Simulation summary

Crystal, Symmetry, Theory, Ideal switching field [MV/cm]
BiCrO3, No. 161, a switching path (energies and Berry phases in r2SCAN), 7.4
Na2CdZnF6, No. 146, a switching path (energies and Berry phases in r2SCAN), 26.9
AgTmGe2S4, No. 8, a switching path (energies and Berry phases in r2SCAN+rVV10), 6.4
wurtzite MnO, -, a switching path (energies and Berry phases in r2SCAN+U), 18.2
KNaSn2O3, P1, a switching path (energies and Berry phases in PBEsol), 58.8
CaNbO2N, No. 9, a switching path (energies and Berry phases in r2SCAN), 8.3
Na3YF6, R3, a switching path (energies and Berry phases in LDA), 60.5
PbGe2Se3, No. 40, a switching path (energies and Berry phases in r2SCAN+rVV10), 3.4
CdSnF4, No. 39, a switching path (energies and Berry phases in r2SCAN), 17.3
GeF3, No. 4, a switching path (energies and Berry phases in r2SCAN), 19.9
CaCl2, Pca21, a switching path (energies and Berry phases in r2SCAN), 22.7
KHTeO3, No. 4, a switching path (energies and Berry phases in r2SCAN+rVV10), 8.7
ScO(OH), R3m, a switching path (energies and Berry phases in r2SCAN), 16.0
CsSbF4, No. 4, a switching path (energies and Berry phases in r2SCAN), 7.8
PI3, No. 185, a switching path (energies and Berry phases in r2SCAN+rVV10), 9.7
Pb2TiO4, No. 44, a switching path (energies and Berry phases in r2SCAN+rVV10), 5.9